Simulation summary

[r2SCAN] Co8Sc3Zr [R3m]: Zr-site Vzz = -0.16 ×10²¹ V/m², (Vxx − Vyy)/Vzz at the Zr site = 0.00, abs(CQ) for Zr = 0.695 MHz, Zr NQR frequency ν_NQR (highest line) = 0.208 MHz